[r2SCAN] Ru2Al3 (I4/mmm): lattice constant a = 3.075 Å, lattice constant c = 14.28 Å, density = 6.959 g/cm³, mean distance to the nearest neighbour = 2.541 Å, shortest distance between two atoms = 2.515 Å